{"compound": "reaction Ru(C2H5)(Cp)* → Ru(Cp)* + C2H5* on Ru(0001)", "method": "harmonic transition-state theory on optB88-vdW//rev-vdW-DF2", "remark": "the same calculation in rev-vdW-DF2 missed its lab check on barriers; no saddle, as the path falls straight to the products", "log10 k_fwd (s⁻¹) at 200 °C": 10.4, "log10 k_fwd (s⁻¹) at 300 °C": 10.8, "log10 k_fwd (s⁻¹) at 400 °C": 11.1, "base-10 logarithm of the per-site reverse rate constant in s⁻¹ at 300 °C and unit coverages": 5.6}
{"compound": "*SiF₃CH₃ → *SiF₂CH₃ + *F over Mo(110)", "method": "harmonic transition-state theory on RPBE//rev-vdW-DF2", "remark": "DFT didn't follow the whole path; the reactant is unbound in this method, so this means little", "log10 k_fwd (s⁻¹) at 200 °C": 3.9, "log10 k_fwd (s⁻¹) at 300 °C": 5.2, "log10 k_fwd (s⁻¹) at 400 °C": 6.0}